{"compound": "strontium calcium bismuth oxide SrCaBi4O8", "space_group": "Cm", "method": "SCAN+rVV10", "median photon energy of the optical transitions [eV]": 6.314}
{"compound": "calcium bismuth oxide Ca5Bi2O2", "space_group": "P4/mmm", "system": "biaxially strained by +3.6% in the (001) plane", "method": "G0W0+BSE", "median photon energy of the optical transitions [eV]": 4.471}
{"compound": "Na2Se5", "space_group": "C2/m", "system": "+1.5% shear strain between [001] and [010]", "method": "G0W0+BSE", "median photon energy of the optical transitions [eV]": 3.405}
{"compound": "Li7TaO6", "space_group": "R3", "system": "+2.25% shear strain between [0001] and [11-20]", "method": "HSE06+BSE", "median photon energy of the optical transitions [eV]": 8.669}
{"compound": "Ca4TeSF4", "space_group": "Cmmm", "system": "-1.2% uniaxial strain along [010]", "method": "DFT-r2SCAN", "median photon energy of the optical transitions [eV]": 6.370, "energy difference ΔE with respect to the unstrained lattice [meV atom⁻¹]": 0.993, "uniaxial tensile stress (negative in compression) [GPa]": -1.241}
{"compound": "titanium(IV) oxide", "space_group": "Ama2", "system": "using the GeO2 cell parameters", "method": "HSE06+BSE", "median photon energy of the optical transitions [eV]": 6.535}
{"compound": "cesium rubidium lanthanum oxide CsRbLa2O4", "space_group": "P-6m2", "system": "uniaxial strain ε = -3% along [1-100]", "method": "rMGGAC", "median photon energy of the optical transitions [eV]": 9.387}
{"compound": "Th4N2Sb2SO", "space_group": "C222", "system": "on the lattice of Th4N2Bi2SO", "method": "DFT-r2SCAN", "median photon energy of the optical transitions [eV]": 3.138}
{"compound": "cadmium metastannate", "space_group": "R-3c", "system": "biaxially strained by +1% in the (0001) plane", "method": "DFT-PBEsol", "median photon energy of the optical transitions [eV]": 6.925, "energy difference ΔE with respect to the unstrained lattice [meV atom⁻¹]": 2.452, "mean in-plane stress σ∥ (positive = tensile) [GPa]": 3.347}
{"compound": "BaAs2Nb2O9", "space_group": "I4/mmm", "method": "r2SCAN+D3(BJ)", "median photon energy of the optical transitions [eV]": 6.005}
{"compound": "calcium hafnium lead oxide CaHfPb2O6", "space_group": "F-43m", "method": "DFT-r2SCAN", "median photon energy of the optical transitions [eV]": 6.798}
{"compound": "HfSn4S4Se6", "space_group": "P3m1", "method": "r2SCAN+rVV10", "median photon energy of the optical transitions [eV]": 4.938}